Task: estimate the r2SCAN+rVV10 result for a full inhibitor layer of aniline (bound by aniline → C6H6N* + ½ H2) on bare rhodium(111) (lateral cell area 0.99 nm², 3.0 molecules per square nanometre).
Answer: workfunction 3.72 eV